Calculated properties

Calculations on the Rh(111) surface step (CH3)3CNH2(a) → CH3C(CH2)(CH3)NH2(a) + H(a) (1.9 MeCp/nm² preadsorbed) (in-plane cell area 1.57 nm²) with optB88-vdW//rev-vdW-DF2 (remark: the same calculation in rev-vdW-DF2 missed its lab check on clean surfaces' barriers) yield an activation energy from the adsorbed reactant of 0.96 eV.

Calculations on the reaction Ir(EtCp)(chd)* → Ir(EtCp)* + chd* on Ir(111) precovered with 7.4 O per nm² (1.61 nm² cell, chd: 1,3-cyclohexadiene) with rev-vdW-DF2 (remark: this method missed its lab check on clean surfaces' barriers; includes a transfer of charge that depends on the cell, and is probably overstated; an adsorbed state may be short-lived; DFT didn't follow the whole path) yield an activation energy from the adsorbed reactant of 1.22 eV.